Calculated properties

| Compound | Symmetry | Theory | Magnetic moment [μ_B/atom] |
|---|---|---|---|
| rhombohedral rubidium neptunium oxide (Rb6NpO6) | R-3 | r2SCAN+U | 0.08 |